Computed values

## heavily doped InAs (F-43m) with 1.56% substitution of In by Mg ([Mg] = 2.8×10²⁰ cm⁻³), neutral dopant repeated periodically, cell clamped at the dopant-free r2SCAN+rVV10 lattice, SO coupling ignored
LAK on r2SCAN geometries results
remark: not checked against measurements
Fermi level below the valence band edge (undoped host with as many holes in jellium): 0.111 eV

## amorphous InGaZnO₄, O atom (bonded to 1 In, 1 Ga and 1 Zn; 1.94 Å from the defect) at interstitial H (charge +1; as a hydroxyl; nearest metals Ga at 2.3 Å, Zn at 2.5 Å, Zn at 2.5 Å, In at 2.6 Å and Zn at 2.7 Å)
HSE06 on r2SCAN geometries results
remark: such values missed their lab check; a learned potential made the glass
quadrupole coupling C_Q of ¹⁷O: 5.25 MHz

## MoOCl(NH₂)⁻ + O dissociation channel of electron attachment to an isolated MoO₂Cl(NH₂) molecule
ωB97M-V//ωB97X-D3(BJ) results
remark: not checked against measurements; unsure, as CCSD(T) disagrees
thermochemical threshold energy at 0 K: 4.60 eV

## clean Cu(111) surface, O atom (bonded to 3 Cu of the surface) of adsorbed atomic O, at a coverage of 1.14/nm²
r2SCAN ΔSCF on r2SCAN+rVV10 geometries results
remark: not checked against measurements
core-level O 1s binding-energy shift (relative to O bonded to 2 H in gaseous H2O, after adding the adsorbate-free surface's work function): -6.37 eV
initial-state part of the O 1s shift (relative to O bonded to 2 H in gaseous H2O, after adding the adsorbate-free surface's work function): 0.16 eV
final-state (screening) part of the O 1s shift (relative to O bonded to 2 H in gaseous H2O, after adding the adsorbate-free surface's work function): -6.53 eV

## β-Si3N4(0001) with 6.0 NH2 and 6.0 NH per nm², band of the C-H stretch of CH2 bonded to C and N (the lower in wavenumber of 2 such; 4 modes per cell) at the reacting site after the step N-H* + Hf(NEtMe)4 → N-Hf(NEtMe)3* + HNEtMe, 1.5 nm² cell
DFT (PBEsol) results
remark: not checked against measurements; the product may have lower forms; rough, from few k-points
infrared intensity (per cell, summed over both in-plane directions): 710 km/mol

## (111) surface of silicon with one H atop every top-layer Si atom, etch step (*Si)3SiH + H2O(g) → (*Si)3Si(OH) + H2(g) (H2O replacing H), surface unit cell of 1.15 nm²
r2SCAN+rVV10 results
remark: not checked against measurements
adsorption energy before reaction (negative if bound): -0.11 eV
reaction energy (from the separated reactants to the separated products): -0.61 eV
reaction energy (from the separated reactants to the adsorbed products, before desorption): -0.64 eV
desorption energy of the gaseous product: 0.03 eV

## amorphous indium gallium zinc oxide with an atomic ratio of In:Ga:Zn = 1:3:2, Ga atom (with a share of the trapped electrons; neighbours O at 1.85, 2.01 and 2.08 Å; nearest metal Zn at 2.57 Å; 1.59 Å from the defect) at an O vacancy holding one H (charge -1; as H on metal; the missing O was bonded to 1 In, 1 Ga and 1 Zn; nearest metals Zn at 1.5 Å, Ga at 1.6 Å, In at 2.4 Å, Ga at 3.1 Å and Zn at 3.3 Å)
HSE06 on r2SCAN geometries results
remark: such values missed their lab check; a learned potential made the glass; the structure isn't a minimum in HSE06; metals trap two of the electrons, and in HSE06 such forms are almost never as stable as charge +1
quadrupole coupling C_Q of ⁷¹Ga: -30.0 MHz
field-gradient asymmetry η: 0.59

## B-site Mo substitutional in a freestanding hexagonal BN sheet
rev-vdW-DF2 results
most stable charge with Fermi level in mid gap: 0.00 e

## clean W(110) surface, tricarbonyl(trimethylenemethane)ruthenium adsorbed on a full inhibitor layer of ethanol (bound by EtOH → C2H5O* + ½ H2; 6.7 per nm²), 1.48 nm² surface unit cell
rev-vdW-DF2//r2SCAN+rVV10 results
remark: not checked against measurements
molecular adsorption energy (negative if bound): -0.34 eV

## wurtzite-structure Al₀.₇₅Sc₀.₂₅N with 16.7% of its cation sites occupied by Y, film orientation (0001), -2% biaxial strain, single quasi-random Al₂₈Sc₁₂Y₈N₄₈ supercell, lowest unconstrained path located for switching 48 formula units
r2SCAN meta-GGA results
remark: not checked against measurements
switching barrier: 47.8 meV per formula unit

## Pca2_1 Hf₀.₅Zr₀.₅O₂:Sc with 6.25% Sc on the cation sublattice and 1.56% compensating plus 1.56% uncompensated V_O on the O sublattice, zero stress, single Hf₁₅Zr₁₅Sc₂O₆₂ SQS, homogeneous polarization switching via the tetragonal phase
DFT (PBEsol) results
remark: not checked against measurements
switching barrier: 39.8 meV per formula unit
energy of the reversed state relative to the start, with the dopants left in place: 4.6 meV per formula unit
spontaneous polarization (half the charge switched along c): 50.2 μC/cm²

## Si₃N₄ on the polar planes of Al₀.₂₅Ga₀.₇₅N, N dangling bond (backed by two Si) (charge 0; spin moment 1 μB; 3.3 Å into the amorphous Si3N4 from the interface at the metal face (0001) of Al0.25Ga0.75N; nearest its centre are N at 0.0 Å, Si at 1.7 Å and Si at 1.7 Å) in a stack
PBEsol on HSE06 geometries results
remark: atoms' shifts narrowly missed their lab check; one small model of the interface
initial-state N 1s binding-energy shift caused by the defect (one atom 0.0 Å from the defect's centre): 0.35 eV
initial-state Si 2p binding-energy shift caused by the defect (one atom 1.7 Å from the defect's centre, the lower in value of 2 sorts there): -0.16 eV
initial-state Si 2p binding-energy shift caused by the defect (one atom 1.7 Å from the defect's centre, the higher in value of 2 sorts there): -0.08 eV
initial-state N 1s binding-energy shift caused by the defect (one atom 2.6 Å from the defect's centre, the lower in value of 2 sorts there): 0.01 eV
initial-state N 1s binding-energy shift caused by the defect (mean over 2 atoms 2.6 Å from the defect's centre, the higher in value of 2 sorts there): 0.14 eV
initial-state Si 2p binding-energy shift caused by the defect (one atom 2.8 Å from the defect's centre): 0.00 eV